DFT results

monoclinic NbS3SeSn2Te2 (space group Cm, No. 8); rev-vdW-DF2 (remark: doubtful); density of states within about 0.2 eV of the Fermi level 0.376 states/eV per atom
orthorhombic Pt5Zn3 (space group Cmmm, No. 65); PBEsol; density of states within about 0.2 eV of the Fermi level 0.544 states/eV per atom
orthorhombic MnNi5 (space group Cmmm, No. 65); r2SCAN; density of states within about 0.2 eV of the Fermi level 0.621 states/eV per atom; spin polarisation near the Fermi level -53.65 %; largest spin moment on one atom 3.425 μB
orthorhombic FeMn4Ni3 (space group Pmmm, No. 47); PBEsol; density of states within about 0.2 eV of the Fermi level 0.917 states/eV per atom; spin polarisation near the Fermi level 6.29 %; largest spin moment on one atom 3.389 μB
tetragonal Co2MoTi (space group I4/mmm, No. 139), at 2.5 GPa; r2SCAN; density of states within about 0.2 eV of the Fermi level 1.082 states/eV per atom; mean Fermi velocity 3.400 10⁵ m/s
cubic Ni3S4Sn (space group P-43m, No. 215); r2SCAN; density of states within about 0.2 eV of the Fermi level 0.877 states/eV per atom; shear modulus (Hill average) 24.70 GPa; Young's modulus (Hill average) 64.21 GPa; elastic constant C11 92.13 GPa; elastic constant C12 34.01 GPa; elastic constant C44 22.16 GPa
tetragonal GaPPd5 (space group P4/mmm, No. 123); r²SCAN+rVV10; density of states within about 0.2 eV of the Fermi level 0.125 states/eV per atom
cubic AsFeMn2 (space group F-43m, No. 216), +1% uniaxial strain along [111]; OFR2 (remark: doubtful); density of states within about 0.2 eV of the Fermi level 0.649 states/eV per atom; mean Fermi velocity 1.910 10⁵ m/s; spin polarisation near the Fermi level 98.75 %; largest spin moment on one atom 2.700 μB
Eu2CuH6 (space group P-3m1); HSE06; density of states within about 0.2 eV of the Fermi level 0.181 states/eV per atom; spin polarisation near the Fermi level 41.35 %; largest spin moment on one atom 6.695 μB
tetragonal Ag4RhSc5 (space group P4/mmm, No. 123), on the lattice of Sc5RhZn4; PBEsol; density of states within about 0.2 eV of the Fermi level 0.823 states/eV per atom
hexagonal Fe9Pt (space group P-6m2, No. 187), on the lattice of Ru9Pt; LAK; density of states within about 0.2 eV of the Fermi level 1.085 states/eV per atom; spin polarisation near the Fermi level -75.62 %; largest spin moment on one atom 3.111 μB
rhombohedral CaCu4In2Sn (space group R-3m, No. 166), on the lattice of CaPd4In2Sn; PBEsol; density of states within about 0.2 eV of the Fermi level 0.426 states/eV per atom
cubic F6MgV (space group Fm-3m, No. 225); LDA; density of states within about 0.2 eV of the Fermi level 0.883 states/eV per atom; spin polarisation near the Fermi level 100 %; largest spin moment on one atom 0.766 μB
tetragonal dihafnium silicide (space group I4/mcm, No. 140); PBEsol; density of states within about 0.2 eV of the Fermi level 0.410 states/eV per atom; shear modulus (Hill average) 105.2 GPa; Young's modulus (Hill average) 255.4 GPa; elastic constant C11 266.7 GPa; elastic constant C12 93.22 GPa; elastic constant C13 83.16 GPa
monoclinic Au2HgSe3SiTe (space group Cm, No. 8), on the lattice of Ag2HgSiSe3Te; rMS-RPBEl; density of states within about 0.2 eV of the Fermi level 0.051 states/eV per atom
FeCo3Si2 (space group C2/m), at 10 GPa; r2SCAN; density of states within about 0.2 eV of the Fermi level 0.665 states/eV per atom; spin polarisation near the Fermi level -50.61 %; largest spin moment on one atom 2.828 μB
tetragonal CuIrMnTi (space group P42/mmc, No. 131); r²SCAN+rVV10 (remark: doubtful); density of states within about 0.2 eV of the Fermi level 0.413 states/eV per atom; spin polarisation near the Fermi level -79.20 %; largest spin moment on one atom 3.519 μB
monoclinic In4Sc (space group P21/m, No. 11); PBEsol; density of states within about 0.2 eV of the Fermi level 0.482 states/eV per atom
rhombohedral CuLa2O6Pd (space group R-3, No. 148), +3% biaxial strain in the (0001) plane; PBEsol; density of states within about 0.2 eV of the Fermi level 0.558 states/eV per atom; energy relative to the unstrained cell 17.33 meV/atom; mean in-plane stress, positive in tension 7.762 GPa
rhombohedral Hg2Li2P2Sr (space group R-3m, No. 166); rMS-RPBEl; density of states within about 0.2 eV of the Fermi level 0.566 states/eV per atom
orthorhombic Co4Ir2MoNb (space group Cmmm, No. 65); PBEsol; density of states within about 0.2 eV of the Fermi level 0.813 states/eV per atom; spin polarisation near the Fermi level 9.14 %; largest spin moment on one atom 0.144 μB
Cd2SeTe (space group P4/nmm); LAK; density of states within about 0.2 eV of the Fermi level 0.155 states/eV per atom
orthorhombic Ga2IrLa (space group Cmcm, No. 63); r²SCAN+SOC; density of states within about 0.2 eV of the Fermi level 0.606 states/eV per atom
Hf4InC2Sb (space group P-6m2), at 2.5 GPa; r2SCAN (remark: doubtful: the average over energy may be far from the value at the Fermi level itself, and can even change the other way); density of states within about 0.2 eV of the Fermi level 0.319 states/eV per atom